| Crystal | Space group | Case | Functional | Remark | Log10 of the vacancies per host atom needed to trap half of the O (100 °C) | Log10 of the vacancies per host atom needed to trap half of the O (400 °C) | Log10 of the vacancies per host atom needed to trap half of the O (800 °C) |
|---|---|---|---|---|---|---|---|
| Mo2C | Pbcn | O trapped at a vacancy of C | RPBE on rescaled r²SCAN geometries | not checked against measurements; the lowest interstitial has a host atom off its site, which may take a high barrier to reach; in the undisturbed crystal it would dissolve less, bind to vacancies more strongly and perhaps move faster | -18.0 | -10.2 | -6.6 |
| ZrN | Fm-3m | O trapped at a vacancy of N | PBEsol on rescaled r²SCAN geometries | not checked against measurements | -60.0 | -33.5 | -21.3 |